Computed values

CaMg5As4 [P-3m1], at 600 K / r2SCAN meta-GGA / phonon frequency at 50% of cumulative κ_lat (grain size 100 nm): 78 cm⁻¹ / phonon frequency at 90% of cumulative κ_lat (grain size 100 nm): 215 cm⁻¹
Sr2TmTaO6 [P21/c], at 600 K / r2SCAN meta-GGA / phonon frequency at 50% of cumulative κ_lat (grain size 100 nm): 67 cm⁻¹ / phonon frequency at 90% of cumulative κ_lat (grain size 100 nm): 310 cm⁻¹
rhombohedral CaSnS3 [R-3], temp. 600 K / r2SCAN meta-GGA / phonon frequency at 50% of cumulative κ_lat (grain size 100 nm): 53 cm⁻¹ / phonon frequency at 90% of cumulative κ_lat (grain size 100 nm): 152 cm⁻¹
Ba2Ni3O8 [C2/m], at 300 K / r²SCAN+U / phonon frequency at 50% of cumulative κ_lat (grain size 100 nm): 88 cm⁻¹ / phonon frequency at 90% of cumulative κ_lat (grain size 100 nm): 299 cm⁻¹